Relaxed structures from a DFT study of Mo on Si's site at the Si core of the basal 30° Shockley partial in SiC (P63mc)

They can include metastable forms and reference structures, such as a clean host or a free molecule. Learned potentials proposed many of the starting structures, and made any amorphous part.

The defect in the dipole's cell (C448MoSi447, charge -2), relaxed in r2SCAN:
896
Lattice="19.1785 -20.1684 -0.681 18.2296 20.1684 0.7312 0 0 12.3107" pbc="T T T"
Si 11.869 0.264 0.045
Si 20.819 -2.2 0.13
C 15.395 -0.331 0.086
C 17.27 -17.956 0.192
Si 20.832 -17.334 0.193
C 20.888 -15.442 0.248
C 20.896 -5.354 0.239
Si 19.106 -4.729 0.227
C 19.05 -2.834 0.156
C 24.43 -2.797 0.181
Si 15.492 -2.22 0.192
Si 26.225 -2.135 0.204
C 15.554 -15.433 0.291
Si 19.111 -14.811 0.26
C 19.141 -12.913 0.291
C 24.502 -12.928 0.311
Si 15.582 -12.292 0.328
Si 20.924 -12.291 0.29
C 15.592 -10.404 0.326
C 20.932 -10.399 0.301
Si 17.368 -9.774 0.302
Si 22.714 -9.762 0.32
C 17.361 -7.879 0.283
C 22.705 -7.862 0.313
Si 15.582 -7.263 0.298
Si 20.919 -7.243 0.281
C 15.562 -5.376 0.271
Si 13.782 -4.758 0.311
Si 24.476 -4.692 0.274
C 13.742 -2.863 0.275
Si 10.249 -2.32 0.336
C 13.806 -12.904 0.37
C 10.257 -10.392 0.429
C 26.287 -10.406 0.38
Si 12.036 -9.778 0.378
Si 28.071 -9.765 0.445
C 12.033 -7.893 0.357
Si 10.253 -7.288 0.418
Si 26.282 -7.213 0.388
C 10.249 -5.414 0.421
C 26.274 -5.315 0.355
C 28.065 -7.858 0.47
Si 8.478 -4.787 0.494
Si 29.884 -4.646 0.537
C 8.486 -2.907 0.533
C 31.662 -5.338 0.59
C 29.915 -2.739 0.564
Si 4.996 -2.222 0.648
Si 8.667 0.247 0.59
C 3.22 -2.845 0.662
Si 31.757 -2.158 0.679
C 5.074 -0.328 0.746
C 31.991 -0.334 0.808
Si 3.324 0.312 0.774
Si 35.411 0.318 0.833
C 3.426 2.202 0.871
Si 7.05 2.787 0.935
Mo 29.896 -0.049 0.953
C 8.848 2.114 0.987
Si 33.73 2.84 0.965
C 7.09 4.684 0.993
Si 5.302 5.338 0.962
Si 7.111 7.861 1.037
C 30.197 2.232 1.082
Si 10.698 5.297 1.119
Si 32.01 5.364 1.08
C 10.69 7.21 1.12
Si 28.513 2.939 1.155
C 28.483 4.825 1.172
Si 26.716 5.416 1.245
C 26.706 7.3 1.235
Si 12.472 7.855 1.202
Si 28.489 7.897 1.176
C 12.464 9.752 1.211
Si 24.927 10.397 1.228
C 24.928 12.28 1.223
Si 12.464 12.938 1.242
C 24.99 2.26 1.319
C 12.498 4.682 1.256
C 23.178 4.756 1.324
Si 16.078 5.349 1.326
Si 21.406 5.372 1.343
C 16.052 7.245 1.281
C 21.382 7.265 1.309
Si 17.828 7.876 1.302
Si 23.154 7.895 1.284
C 17.818 9.764 1.29
C 23.149 9.777 1.265
Si 14.246 10.394 1.257
Si 19.596 10.399 1.29
C 14.249 12.294 1.277
C 19.603 12.292 1.297
Si 17.825 12.917 1.304
Si 23.158 12.907 1.268
C 17.851 14.805 1.334
C 23.173 14.791 1.298
Si 16.074 15.443 1.332
Si 21.408 15.431 1.334
Si 25.064 0.357 1.437
C 14.341 2.188 1.421
C 19.705 2.215 1.428
Si 12.525 2.785 1.352
Si 17.92 2.836 1.426
Si 23.225 2.865 1.372
C 17.865 4.725 1.357
C 16.129 17.336 1.392
Si 17.914 17.966 1.412
C 23.329 -0.296 1.519
Si 19.809 0.319 1.533
C 18.004 19.86 1.492
C 18.058 -0.322 1.573
Si 14.453 0.297 1.599
C 19.932 -17.959 1.718
Si 18.162 -17.331 1.738
C 16.393 -2.847 1.731
C 21.726 -2.823 1.692
Si 18.151 -2.211 1.684
Si 23.503 -2.18 1.685
C 12.663 -0.353 1.693
C 18.216 -15.438 1.794
Si 16.442 -14.808 1.827
Si 21.791 -14.816 1.796
C 21.819 -12.917 1.827
Si 18.25 -12.291 1.835
Si 23.605 -12.294 1.848
C 18.26 -10.401 1.839
Si 20.038 -9.768 1.836
C 14.694 -7.881 1.847
C 20.03 -7.872 1.822
Si 18.248 -7.253 1.815
C 18.225 -5.365 1.778
C 23.579 -5.335 1.815
Si 16.442 -4.74 1.791
Si 21.784 -4.716 1.772
C 27.18 -2.743 1.807
Si 12.828 -2.235 1.806
C 16.472 -12.911 1.858
Si 12.924 -12.281 1.919
C 12.927 -10.397 1.909
C 23.609 -10.399 1.865
Si 14.701 -9.774 1.868
Si 25.393 -9.76 1.91
C 25.385 -7.853 1.916
Si 12.913 -7.269 1.884
Si 23.598 -7.228 1.857
C 12.894 -5.38 1.867
Si 11.113 -4.76 1.943
Si 27.185 -4.647 1.899
C 11.067 -2.833 1.949
Si 9.365 -9.778 1.976
C 9.362 -7.899 1.962
Si 7.589 -7.278 2.022
Si 28.965 -7.21 2.023
C 7.597 -5.401 2.044
C 28.974 -5.311 2.038
Si 5.837 -4.751 2.103
Si 7.664 -2.26 2.115
Si 32.576 -4.715 2.155
C 5.876 -2.857 2.161
C 32.632 -2.835 2.222
Si 2.344 -2.208 2.212
Si 29.009 -2.086 2.173
C 7.827 -0.368 2.193
Si 34.416 -2.194 2.258
C 2.421 -0.314 2.29
Si 0.664 0.318 2.312
Si 6.024 0.286 2.274
C 34.522 -0.302 2.369
Si 32.738 0.34 2.379
Si 27.639 0.558 2.429
C 6.126 2.174 2.442
Si 4.342 2.819 2.427
C 32.848 2.228 2.505
C 4.395 4.712 2.485
Si 9.781 2.727 2.617
Si 31.076 2.847 2.568
C 9.792 4.644 2.622
C 31.13 4.759 2.633
Si 8 5.309 2.556
C 8.008 7.22 2.581
Si 9.792 7.851 2.649
C 27.601 2.385 2.711
Si 29.371 5.409 2.697
C 29.376 7.296 2.709
C 9.787 9.753 2.674
Si 11.568 10.397 2.74
Si 25.848 2.923 2.828
C 25.821 4.799 2.803
Si 13.396 5.329 2.797
Si 24.055 5.398 2.847
C 13.375 7.229 2.757
C 18.72 7.255 2.849
C 24.04 7.285 2.822
Si 15.154 7.867 2.807
Si 20.494 7.884 2.845
Si 25.818 7.9 2.778
C 15.144 9.758 2.802
C 20.485 9.77 2.828
C 25.814 9.778 2.76
Si 16.925 10.395 2.826
Si 22.262 10.401 2.809
C 11.568 12.3 2.765
C 16.931 12.29 2.838
C 22.267 12.29 2.81
Si 15.15 12.919 2.825
Si 20.494 12.915 2.837
C 29.039 -0.387 2.881
C 11.607 2.134 2.894
C 22.354 2.231 2.932
Si 15.241 2.823 2.949
C 15.191 4.712 2.866
C 20.526 4.736 2.894
Si 18.747 5.36 2.889
C 15.178 14.805 2.855
C 20.516 14.801 2.867
Si 18.745 15.437 2.883
C 18.795 17.33 2.94
C 26.007 -0.236 2.967
Si 22.447 0.334 3.044
C 17.038 2.205 2.975
Si 20.579 2.846 2.953
C 15.404 -0.335 3.13
C 20.696 -0.312 3.092
Si 17.151 0.31 3.088
C 19.048 -2.834 3.237
Si 20.816 -2.199 3.211
C 17.273 -17.954 3.27
Si 20.834 -17.334 3.268
C 20.889 -15.442 3.325
Si 19.111 -14.811 3.337
C 15.562 -5.376 3.345
C 20.894 -5.354 3.318
Si 19.105 -4.729 3.306
C 13.742 -2.868 3.331
C 24.442 -2.785 3.258
Si 15.492 -2.223 3.257
Si 26.243 -2.104 3.267
Si 11.793 0.254 3.294
C 15.556 -15.429 3.369
C 13.809 -12.897 3.45
C 19.142 -12.913 3.369
C 24.5 -12.925 3.389
Si 15.585 -12.289 3.405
Si 20.924 -12.291 3.367
C 15.593 -10.401 3.401
C 20.932 -10.399 3.378
Si 17.369 -9.773 3.379
Si 22.713 -9.763 3.398
C 12.033 -7.893 3.434
C 17.362 -7.879 3.359
C 22.704 -7.864 3.391
Si 15.583 -7.263 3.375
Si 20.919 -7.244 3.359
C 26.278 -5.306 3.43
Si 13.783 -4.76 3.383
Si 24.481 -4.684 3.35
C 10.256 -10.389 3.508
C 26.288 -10.406 3.457
Si 12.036 -9.777 3.454
Si 28.071 -9.764 3.521
C 28.066 -7.856 3.544
Si 10.252 -7.29 3.486
Si 26.284 -7.208 3.463
C 10.247 -5.417 3.491
Si 8.476 -4.792 3.583
Si 29.902 -4.697 3.616
C 8.474 -2.918 3.644
Si 10.229 -2.318 3.596
C 31.677 -5.367 3.667
C 3.22 -2.844 3.733
C 29.957 -2.834 3.682
Si 4.998 -2.222 3.717
Si 31.733 -2.182 3.752
C 5.084 -0.327 3.789
Si 3.328 0.311 3.83
Si 8.594 0.261 3.839
C 31.846 -0.286 3.929
Si 35.42 0.321 3.908
C 3.429 2.201 3.945
Si 7.036 2.802 4.02
Si 33.736 2.846 4.039
Si 5.299 5.343 4.04
Si 30.084 0.384 4.103
C 8.813 2.137 4.083
C 30.205 2.264 4.144
C 7.082 4.694 4.072
Si 7.111 7.861 4.114
C 10.219 -0.508 4.158
Si 28.47 2.924 4.235
Si 10.7 5.297 4.194
Si 32.018 5.377 4.154
C 10.691 7.21 4.196
C 12.503 4.687 4.327
C 28.484 4.806 4.253
Si 26.714 5.412 4.322
C 26.708 7.296 4.312
Si 12.473 7.854 4.279
Si 28.489 7.902 4.253
C 12.465 9.751 4.288
C 23.149 9.777 4.344
Si 14.249 10.39 4.335
Si 24.927 10.398 4.306
C 24.929 12.281 4.3
Si 12.473 12.923 4.319
Si 23.158 12.908 4.344
C 24.994 2.265 4.396
Si 12.538 2.795 4.423
C 17.864 4.724 4.436
C 23.18 4.755 4.402
Si 16.077 5.348 4.404
Si 21.406 5.372 4.421
C 16.051 7.244 4.359
C 21.383 7.265 4.387
Si 17.828 7.876 4.38
Si 23.155 7.895 4.362
C 17.817 9.764 4.367
Si 19.596 10.399 4.368
C 14.255 12.285 4.354
C 19.603 12.292 4.375
Si 17.825 12.917 4.382
C 17.852 14.804 4.412
C 23.174 14.792 4.371
Si 16.077 15.442 4.408
Si 21.408 15.431 4.409
Si 25.113 0.369 4.492
C 14.358 2.19 4.493
C 19.703 2.215 4.508
Si 17.917 2.834 4.505
Si 23.227 2.864 4.45
C 16.134 17.334 4.469
Si 17.917 17.965 4.489
C 23.357 -0.287 4.588
Si 19.799 0.319 4.614
C 18.008 19.86 4.571
C 12.848 -0.368 4.749
C 18.041 -0.321 4.655
Si 14.538 0.296 4.661
C 19.936 -17.96 4.796
Si 18.165 -17.331 4.815
Si 21.785 -4.715 4.848
C 16.382 -2.843 4.81
C 21.73 -2.82 4.768
Si 18.144 -2.21 4.763
Si 23.508 -2.173 4.757
C 18.218 -15.438 4.872
Si 16.444 -14.806 4.905
Si 21.788 -14.812 4.874
C 16.472 -12.909 4.936
C 21.817 -12.914 4.905
Si 18.251 -12.291 4.913
Si 23.605 -12.294 4.926
C 18.259 -10.401 4.917
C 23.609 -10.398 4.943
Si 14.707 -9.779 4.946
Si 20.038 -9.768 4.914
C 14.705 -7.893 4.924
C 20.028 -7.872 4.899
Si 18.246 -7.253 4.893
Si 23.598 -7.229 4.932
C 12.927 -5.419 4.944
C 18.221 -5.364 4.856
C 23.58 -5.336 4.888
Si 16.437 -4.738 4.87
C 27.199 -2.728 4.884
Si 12.874 -2.262 4.88
Si 12.925 -12.276 4.997
C 12.928 -10.395 4.987
Si 25.393 -9.76 4.987
C 9.364 -7.891 5.041
C 25.386 -7.852 4.992
Si 12.93 -7.288 4.961
Si 11.154 -4.839 5.017
Si 27.192 -4.65 4.971
C 11.167 -3.009 5.019
Si 9.366 -9.774 5.055
Si 7.588 -7.28 5.101
Si 28.964 -7.222 5.103
C 7.59 -5.406 5.124
C 28.973 -5.329 5.118
Si 5.827 -4.757 5.181
Si 32.58 -4.719 5.224
C 5.844 -2.87 5.24
Si 7.601 -2.252 5.197
Si 29.037 -2.124 5.182
C 32.64 -2.827 5.289
Si 2.352 -2.209 5.289
Si 34.429 -2.2 5.333
C 7.615 -0.358 5.293
C 2.441 -0.313 5.366
C 34.532 -0.305 5.434
Si 0.674 0.317 5.388
Si 5.929 0.302 5.365
Si 32.772 0.331 5.459
C 6.102 2.188 5.522
Si 4.332 2.831 5.507
C 29.185 -0.259 5.61
C 32.853 2.226 5.578
C 4.389 4.72 5.563
Si 8.002 5.31 5.633
Si 9.8 2.74 5.684
Si 31.098 2.875 5.658
C 9.797 4.651 5.699
C 31.132 4.764 5.705
C 8.008 7.219 5.659
Si 9.793 7.849 5.726
C 27.592 2.37 5.791
Si 29.373 5.417 5.77
C 13.374 7.227 5.835
C 29.378 7.298 5.783
C 9.787 9.752 5.751
C 25.816 9.779 5.838
Si 11.569 10.393 5.818
C 11.569 12.295 5.843
C 10.245 -0.516 5.898
Si 25.842 2.923 5.906
C 15.189 4.711 5.947
C 25.822 4.797 5.883
Si 13.394 5.325 5.878
Si 24.055 5.397 5.925
C 18.721 7.254 5.926
C 24.042 7.284 5.9
Si 15.154 7.865 5.886
Si 20.495 7.883 5.923
Si 25.82 7.901 5.856
C 15.144 9.756 5.881
C 20.486 9.77 5.906
Si 16.925 10.394 5.904
Si 22.263 10.402 5.887
C 16.932 12.289 5.916
C 22.268 12.292 5.888
Si 15.151 12.917 5.902
Si 20.495 12.915 5.914
C 15.18 14.805 5.933
C 20.518 14.802 5.944
C 25.951 -0.286 6.041
C 11.638 2.153 5.954
C 22.359 2.23 6.011
Si 15.237 2.822 6.029
Si 20.582 2.845 6.031
C 20.528 4.735 5.972
Si 18.748 5.36 5.967
Si 18.747 15.438 5.96
C 18.8 17.331 6.018
Si 22.461 0.334 6.116
C 17.035 2.205 6.057
C 15.395 -0.331 6.242
C 20.706 -0.311 6.166
Si 11.869 0.264 6.2
Si 17.147 0.31 6.186
Si 27.601 0.549 6.167
C 17.274 -17.955 6.346
Si 20.834 -17.333 6.348
C 19.049 -2.834 6.312
C 24.43 -2.801 6.334
Si 15.492 -2.22 6.348
Si 20.818 -2.2 6.286
Si 26.216 -2.137 6.341
C 15.555 -15.431 6.446
C 20.889 -15.442 6.403
Si 19.112 -14.81 6.416
C 19.142 -12.913 6.447
Si 20.924 -12.29 6.446
C 17.362 -7.879 6.439
Si 20.919 -7.244 6.436
C 15.562 -5.376 6.426
C 20.895 -5.354 6.394
Si 19.106 -4.729 6.382
Si 24.475 -4.695 6.426
C 13.742 -2.863 6.43
C 13.808 -12.899 6.527
C 24.501 -12.929 6.466
Si 15.585 -12.289 6.484
C 15.593 -10.402 6.482
C 20.932 -10.399 6.456
C 26.287 -10.408 6.534
Si 12.036 -9.777 6.534
Si 17.369 -9.773 6.457
Si 22.713 -9.763 6.475
C 12.032 -7.893 6.513
C 22.704 -7.863 6.467
Si 15.582 -7.262 6.454
Si 26.284 -7.21 6.539
C 26.279 -5.303 6.504
Si 13.782 -4.757 6.466
Si 10.249 -2.319 6.491
C 10.257 -10.391 6.585
Si 28.07 -9.769 6.6
C 28.064 -7.863 6.623
Si 10.252 -7.288 6.573
C 10.249 -5.414 6.576
Si 8.478 -4.786 6.65
C 31.674 -5.355 6.742
Si 29.894 -4.695 6.683
C 8.486 -2.907 6.689
C 29.943 -2.809 6.732
Si 8.667 0.247 6.745
C 3.221 -2.845 6.817
Si 4.997 -2.222 6.803
Si 31.753 -2.193 6.831
C 5.076 -0.328 6.901
Si 3.325 0.312 6.928
C 31.901 -0.297 6.988
Si 35.421 0.321 6.986
C 3.427 2.202 7.026
Si 30.165 0.345 7.082
C 8.848 2.114 7.142
Si 7.05 2.787 7.09
Si 33.738 2.844 7.12
C 7.09 4.684 7.148
Si 5.302 5.337 7.117
C 30.214 2.25 7.199
Si 32.018 5.376 7.237
Si 7.111 7.86 7.192
Si 28.486 2.962 7.311
C 28.493 4.825 7.327
Si 10.698 5.297 7.275
C 10.69 7.21 7.275
Si 28.49 7.899 7.333
C 12.498 4.682 7.412
Si 26.714 5.414 7.402
C 16.053 7.244 7.436
C 26.709 7.296 7.39
Si 12.472 7.853 7.357
Si 23.156 7.894 7.441
C 12.465 9.75 7.366
C 17.818 9.764 7.445
C 23.149 9.775 7.421
Si 14.248 10.39 7.413
Si 19.596 10.399 7.446
Si 24.927 10.396 7.384
C 14.253 12.288 7.432
C 24.928 12.28 7.378
Si 12.471 12.925 7.396
Si 23.158 12.907 7.424
C 25 2.249 7.478
Si 12.525 2.785 7.507
Si 23.23 2.86 7.531
C 17.865 4.725 7.513
C 23.183 4.751 7.48
Si 16.079 5.349 7.482
Si 21.408 5.37 7.499
C 21.384 7.264 7.465
Si 17.828 7.876 7.458
C 19.603 12.292 7.453
Si 17.826 12.916 7.46
C 17.853 14.804 7.49
C 23.174 14.791 7.454
Si 16.078 15.441 7.487
Si 21.408 15.431 7.489
C 16.135 17.334 7.547
Si 25.089 0.346 7.596
C 14.341 2.189 7.577
C 19.706 2.215 7.585
Si 17.92 2.836 7.582
Si 17.919 17.964 7.567
C 18.007 19.859 7.645
C 18.06 -0.322 7.73
C 23.346 -0.298 7.681
Si 19.811 0.319 7.691
C 21.727 -2.823 7.846
Si 18.151 -2.211 7.84
Si 23.503 -2.183 7.839
C 12.663 -0.353 7.848
Si 14.453 0.297 7.755
C 19.934 -17.958 7.873
Si 18.165 -17.329 7.894
C 18.217 -15.438 7.949
C 18.225 -5.365 7.934
Si 16.442 -4.74 7.947
Si 21.783 -4.718 7.926
C 16.393 -2.846 7.886
Si 16.444 -14.807 7.985
Si 21.791 -14.816 7.951
C 16.473 -12.911 8.013
C 21.819 -12.917 7.982
Si 18.251 -12.291 7.991
Si 23.605 -12.294 8.003
C 18.26 -10.401 7.995
C 23.609 -10.399 8.02
Si 14.701 -9.774 8.024
Si 20.038 -9.768 7.992
C 14.694 -7.881 8.002
C 20.03 -7.872 7.977
Si 12.913 -7.269 8.039
Si 18.248 -7.253 7.97
Si 23.598 -7.231 8.01
C 12.894 -5.38 8.022
C 23.579 -5.338 7.967
Si 27.191 -4.656 8.049
C 27.205 -2.726 7.959
Si 12.828 -2.235 7.962
Si 12.925 -12.28 8.077
C 12.927 -10.398 8.065
Si 9.365 -9.778 8.133
Si 25.393 -9.761 8.063
C 9.362 -7.9 8.118
C 25.385 -7.854 8.066
Si 11.113 -4.76 8.098
C 11.067 -2.833 8.105
Si 7.589 -7.279 8.177
Si 28.963 -7.225 8.178
C 7.597 -5.402 8.199
C 28.972 -5.33 8.189
Si 5.837 -4.751 8.258
Si 32.577 -4.721 8.306
C 5.876 -2.857 8.316
Si 7.664 -2.26 8.27
Si 29.064 -2.159 8.265
C 7.827 -0.368 8.348
C 32.634 -2.828 8.371
Si 2.346 -2.209 8.367
Si 34.429 -2.201 8.415
C 2.424 -0.314 8.444
Si 6.025 0.286 8.43
C 34.534 -0.306 8.514
Si 0.669 0.318 8.466
Si 27.651 0.536 8.527
C 29.296 -0.299 8.571
Si 32.77 0.325 8.554
C 6.126 2.174 8.597
Si 4.343 2.819 8.582
C 4.395 4.712 8.64
C 32.852 2.22 8.655
Si 31.095 2.86 8.743
Si 8 5.309 8.712
C 8.008 7.219 8.736
Si 9.781 2.727 8.772
C 9.791 4.644 8.778
C 31.13 4.754 8.781
Si 9.792 7.85 8.804
C 9.786 9.752 8.829
C 27.626 2.362 8.875
Si 29.372 5.41 8.862
C 13.375 7.229 8.912
C 29.377 7.294 8.864
Si 25.821 7.898 8.936
C 25.815 9.776 8.915
Si 11.569 10.393 8.895
C 11.569 12.295 8.92
C 11.607 2.134 9.05
Si 25.862 2.909 8.988
C 15.191 4.712 9.021
C 20.528 4.735 9.049
C 25.83 4.788 8.959
Si 13.396 5.329 8.953
Si 18.748 5.359 9.045
Si 24.06 5.392 9.003
C 18.721 7.254 9.004
C 24.044 7.28 8.977
Si 15.154 7.866 8.963
Si 20.495 7.883 9.001
C 15.144 9.757 8.958
C 20.485 9.769 8.984
Si 16.925 10.395 8.981
Si 22.262 10.401 8.964
C 16.932 12.29 8.994
C 22.267 12.29 8.965
Si 15.15 12.917 8.981
Si 20.494 12.915 8.992
C 15.178 14.806 9.01
C 20.516 14.801 9.022
Si 18.746 15.437 9.039
C 17.037 2.205 9.13
C 22.358 2.228 9.089
Si 15.241 2.823 9.104
Si 20.582 2.845 9.109
C 18.797 17.329 9.095
C 20.703 -0.311 9.248
C 26.056 -0.257 9.152
Si 17.151 0.309 9.243
Si 22.458 0.332 9.204
C 15.403 -0.335 9.285
C 17.274 -17.954 9.422
Si 20.834 -17.334 9.425
C 19.049 -2.834 9.393
C 24.439 -2.793 9.407
Si 15.492 -2.223 9.412
Si 20.818 -2.199 9.366
Si 26.234 -2.13 9.431
Si 11.792 0.254 9.449
C 15.555 -15.432 9.522
C 20.889 -15.443 9.481
Si 19.111 -14.811 9.493
C 19.142 -12.913 9.524
C 24.499 -12.925 9.544
Si 20.924 -12.291 9.523
C 20.932 -10.399 9.533
Si 17.368 -9.774 9.534
C 17.362 -7.879 9.515
C 22.704 -7.864 9.546
Si 15.583 -7.263 9.531
Si 20.919 -7.244 9.514
C 15.563 -5.376 9.501
C 20.895 -5.354 9.473
Si 13.783 -4.76 9.539
Si 19.106 -4.729 9.461
Si 24.479 -4.692 9.503
C 13.742 -2.868 9.487
C 13.807 -12.905 9.604
Si 15.583 -12.293 9.56
C 15.592 -10.404 9.557
C 26.288 -10.406 9.612
Si 12.036 -9.778 9.61
Si 22.713 -9.764 9.553
C 12.033 -7.893 9.59
Si 10.252 -7.29 9.642
Si 26.283 -7.215 9.614
C 10.247 -5.417 9.647
C 26.276 -5.314 9.575
C 10.256 -10.391 9.663
Si 28.071 -9.766 9.679
C 28.066 -7.858 9.703
Si 8.476 -4.792 9.739
C 31.672 -5.362 9.82
Si 29.891 -4.709 9.759
C 8.474 -2.918 9.799
C 29.936 -2.837 9.799
Si 10.229 -2.318 9.751
C 3.221 -2.844 9.889
Si 4.998 -2.222 9.872
Si 31.741 -2.189 9.921
C 5.084 -0.327 9.945
Si 3.328 0.311 9.986
Si 8.594 0.261 9.994
C 31.871 -0.298 10.073
Si 30.103 0.347 10.123
Si 35.431 0.321 10.064
C 3.429 2.201 10.101
C 8.813 2.137 10.238
Si 7.035 2.802 10.176
Si 33.735 2.844 10.202
C 7.082 4.694 10.228
Si 5.299 5.342 10.196
C 10.218 -0.508 10.313
C 30.211 2.235 10.278
Si 10.7 5.297 10.349
Si 32.013 5.363 10.321
Si 7.111 7.861 10.27
Si 28.482 2.911 10.406
C 28.489 4.798 10.409
C 10.69 7.21 10.352
Si 12.473 7.854 10.435
Si 28.49 7.899 10.412
C 12.464 9.751 10.445
C 12.503 4.687 10.483
Si 26.719 5.406 10.482
C 16.051 7.244 10.514
C 21.384 7.264 10.542
C 26.71 7.292 10.468
Si 17.828 7.875 10.536
Si 23.156 7.894 10.518
C 17.817 9.764 10.523
C 23.149 9.776 10.498
Si 14.248 10.391 10.49
Si 19.596 10.399 10.524
Si 24.927 10.397 10.461
C 14.253 12.287 10.509
C 19.603 12.292 10.53
C 24.929 12.281 10.455
Si 12.471 12.923 10.474
Si 17.825 12.916 10.538
Si 23.158 12.908 10.499
C 23.174 14.792 10.527
C 14.357 2.19 10.648
C 25.002 2.261 10.552
Si 12.538 2.796 10.579
Si 23.233 2.861 10.605
C 17.864 4.724 10.591
C 23.183 4.753 10.557
Si 16.077 5.348 10.559
Si 21.408 5.371 10.575
C 17.852 14.804 10.568
Si 16.077 15.441 10.566
Si 21.408 15.431 10.564
C 16.136 17.332 10.625
Si 17.919 17.965 10.644
C 23.373 -0.289 10.746
Si 25.138 0.367 10.673
C 19.703 2.214 10.662
Si 17.917 2.834 10.66
C 18.015 19.859 10.722
C 18.04 -0.321 10.809
Si 14.538 0.296 10.816
Si 19.799 0.318 10.768
C 21.733 -2.82 10.922
Si 18.144 -2.21 10.918
Si 23.512 -2.175 10.916
C 12.848 -0.368 10.905
C 19.935 -17.96 10.951
Si 18.163 -17.332 10.973
C 18.217 -15.439 11.028
Si 21.787 -14.812 11.03
Si 18.246 -7.253 11.048
C 18.221 -5.364 11.012
C 23.581 -5.337 11.044
Si 16.437 -4.739 11.025
Si 21.786 -4.715 11.004
C 16.382 -2.843 10.965
C 27.152 -2.778 11.034
Si 12.874 -2.263 11.035
Si 16.442 -14.809 11.062
C 16.471 -12.912 11.091
C 21.817 -12.915 11.06
Si 18.25 -12.292 11.069
Si 23.605 -12.294 11.082
C 12.928 -10.397 11.142
C 18.259 -10.402 11.073
C 23.609 -10.399 11.099
Si 14.706 -9.78 11.101
Si 20.038 -9.769 11.07
Si 25.393 -9.76 11.142
C 14.705 -7.894 11.08
C 20.029 -7.872 11.055
C 25.386 -7.853 11.146
Si 12.93 -7.289 11.117
Si 23.599 -7.229 11.088
C 12.927 -5.419 11.099
Si 27.17 -4.672 11.129
Si 12.923 -12.281 11.152
Si 9.366 -9.775 11.21
C 9.364 -7.892 11.196
Si 11.154 -4.84 11.172
C 11.167 -3.009 11.174
Si 7.588 -7.28 11.256
Si 28.964 -7.214 11.263
C 7.589 -5.406 11.279
C 28.968 -5.315 11.275
Si 5.827 -4.757 11.337
Si 28.967 -2.177 11.281
Si 32.576 -4.717 11.382
C 5.843 -2.87 11.396
C 32.636 -2.837 11.44
Si 7.601 -2.252 11.352
Si 2.351 -2.209 11.445
C 7.615 -0.358 11.449
C 28.981 -0.355 11.358
Si 34.423 -2.194 11.488
C 2.44 -0.313 11.522
Si 0.673 0.316 11.546
Si 5.928 0.302 11.521
C 34.548 -0.303 11.575
Si 32.779 0.333 11.623
C 6.102 2.188 11.677
C 32.853 2.224 11.73
Si 4.332 2.831 11.662
C 4.389 4.72 11.718
Si 9.8 2.74 11.84
Si 8.002 5.31 11.788
C 8.008 7.22 11.814
C 27.595 2.366 11.95
Si 31.072 2.809 11.854
C 9.797 4.651 11.855
C 31.127 4.737 11.861
Si 29.374 5.404 11.934
C 29.378 7.293 11.938
Si 9.793 7.85 11.882
C 9.787 9.753 11.908
C 25.821 4.797 12.038
Si 13.394 5.326 12.033
C 13.374 7.227 11.991
Si 15.153 7.866 12.041
Si 25.82 7.9 12.012
C 15.143 9.758 12.037
C 25.815 9.779 11.992
Si 11.568 10.396 11.974
Si 22.263 10.402 12.042
C 11.567 12.3 11.999
C 22.268 12.292 12.043
C 10.245 -0.516 12.053
C 11.638 2.153 12.109
Si 25.853 2.92 12.063
C 15.189 4.711 12.102
C 20.527 4.735 12.126
Si 18.748 5.36 12.121
Si 24.056 5.397 12.081
C 18.721 7.254 12.081
C 24.041 7.284 12.055
Si 20.495 7.884 12.078
C 20.486 9.77 12.061
Si 16.924 10.395 12.059
C 16.931 12.289 12.072
Si 15.149 12.919 12.059
Si 20.494 12.916 12.07
C 15.177 14.805 12.088
C 20.518 14.802 12.1
Si 18.747 15.438 12.117
C 25.975 -0.268 12.235
C 17.035 2.205 12.212
C 22.358 2.229 12.163
Si 15.237 2.822 12.185
Si 20.582 2.845 12.185
C 18.798 17.331 12.174
C 20.703 -0.312 12.317
Si 17.147 0.31 12.34
Si 22.458 0.333 12.267
Si 27.673 0.527 12.256
